- trigonal BaSiTeO₆ [P312, #149]: DFT-r2SCAN modulus of rigidity (G) 56.3 GPa, Young's modulus E 145 GPa, lateral contraction ratio ν 0.29, ρ 5.14 g cm⁻³, bulk modulus −V(∂P/∂V) 110 GPa, elastic anisotropy index Aᵁ 1.4
- tetragonal Sc₄O₅ [I4/m, #87]: DFT-r2SCAN σ_abs/V for a small spherical nanoparticle in water at λ = 400–700 nm 46 μm²/μm³, σ_abs/V for a small spherical nanoparticle in water at λ = 700–1350 nm 13 μm²/μm³
- Y4Sc3S8 [C2/m]: DFT-r2SCAN σ_abs/V for a small spherical nanoparticle in water at λ = 400–700 nm 26 μm²/μm³, σ_abs/V for a small spherical nanoparticle in water at λ = 700–1350 nm 22 μm²/μm³
- rhombohedral LiMg₂ReH₆ [R-3m, #166]: DFT-r2SCAN V/N 10 A^3/atom
- monoclinic La₄BiAsS₂ [P2/m, #10]: r2SCAN+rVV10 (remark: metallic, and in good metals electrons carry most of the heat) B/G 1.78, longitudinal sound velocity vL 4.40 km s⁻¹, shear wave velocity 2.50 km s⁻¹, Debye velocity 2.78 km s⁻¹, Debye temperature (ΘD) 269 K, κ_min 0.55 W/(m·K)
- orthorhombic URuH₅ [Immm, #71]: DFT-r2SCAN V/N 9 A^3/atom
- MgCd2UO6 [P21/c]: r2SCAN shifted to the HSE06 gap refractive index n (λ → ∞) 2.08, high-frequency dielectric constant ε∞ 4.33, refractive index at a wavelength of 589 nm 2.14, double refraction at long wavelengths 0.042, refractive-index anisotropy at 589 nm 0.044, νd 27
- orthorhombic Nb₃W₂B₆ [Cmmm, #65]: DFT-r2SCAN real permittivity ε′ at 633 nm -3.8, dielectric loss factor ε″ at 633 nm wavelength 16